First-principles data

With HSE, we obtain for C on the O site paired with F on the O site in monoclinic HfO2 (charge 0, spin 1/2, on the O site with 4 Hf at a mean 2.20 Å and the O site with 3 Hf at a mean 2.08 Å, about C1 symmetry, nucleus: Hf with 6 O at 2.06 to 2.25 Å and 1 C at 2.24 Å, 2.24 Å from the atom with the most spin) (remark: this charge is never the stable one; the isotropic part lacks core polarization) a Hf-177 isotropic HFCC of 60.9 MHz and a ¹⁷⁷Hf dipolar HFC A_dip (A∥ = A_iso + 2A_dip) of 7.49 MHz.

With r²SCAN, we obtain for an O vacancy in an Mo(110)/amorphous SiO2/Mo(110) stack with 1.8 more O per nm² (interface #1, 3.6 Å from the electrode's outermost atomic layer, in amorphous SiO2, CN = 2 (Si), 8.9×10¹³/cm²) (remark: one site in one model; includes a wider rearrangement of the stack; not checked against measurements) a defect formation energy at the electrode Fermi level, referenced to O2 molecules of 5.95 eV, an oxygen scavenging energy of this site, with the O ending as an interstitial in the electrode interior (negative = favorable) of 4.99 eV and an O transfer energy from this site to the nearer interface (negative = favourable) of 1.82 eV.

With r²SCAN, we obtain for wurtzite AlN with 8.33% Ca and 8.33% Ti on the cation sublattice ((0001) thin film under 0% biaxial strain, one quasirandom Al40Ca4Ti4N48 supercell) (remark: the same calculation in r2SCAN+rVV10 missed its lab check) an ion-clamped dielectric constant perpendicular to c of 4.70 and an ε∞ parallel to c of 4.97.

With r²SCAN+rVV10, we obtain for Rh/Ru(0001) (single adatom) (remark: this method missed its lab check on metal adatoms) a ΔE_ads from the free atom (negative = exothermic) of -4.908 eV.

Calculations on scission of surface-bound Al(C2H5)2Cl into surface-bound Al(C2H5)Cl and C2H5 on the Al/Co termination of CoAl(110) with RPBE//rev-vdW-DF2 (remark: this method puts whole depositions too far uphill) yield a reaction energy relative to isolated adsorbed species, without coadsorbate interactions of -0.52 eV.

With PBE0-D3(BJ) on r²SCAN+rVV10 geometries, we obtain for the reaction Si-H + CH3OH → Si-OCH3 + H2 of one molecule with one Si-H bond in hydrogenated silicon nitride glass (SiN:H, H atomic fraction 20%) represented by Si44N62H26 (one representative bond, length 1.48 Å, reacting Si center with 1 H and 3 N neighbors, departing H with 1 Si) (remark: the glass is a bond-switching model) a theoretical band gap Eg at Γ of the pristine host (no molecule present) of 6.19 eV, a theoretical Γ-point band gap of the supercell in the pre-reaction complex of 6.17 eV, a theoretical gamma-point energy gap of the simulation cell at the TS geometry of 6.00 eV and a theoretical band gap Eg of the simulation cell (Γ point, product) of 6.21 eV.

Calculations on C on the O site in β-Ga2O3 (space group No. 12) (charge +1, spin 1/2, on the O site with 3 Ga at a mean 1.87 Å, about Cs symmetry, nucleus: O with 4 Ga at 1.83 to 2.10 Å, 2.72 Å from the atom with the most spin, mean of 2 alike) with HSE (remark: this charge is never the stable one) yield a site-projected net spin of p character (PAW sphere) of 0.036 electrons.

Calculations on the band of the symmetric Si-H stretch of SiH3 bonded to Ge (2 modes per cell) at the reacting site after the step Si2H6(g) → SiH3* + SiH3* (at the two atoms of one dimer (bare Ge and bare Ge)) on otherwise H-covered Si(001)-2×1 (2.4 nm² cell) with GGA-PBEsol (remark: the product may have lower forms) yield an average length of the stretching bonds of 1.499 Å.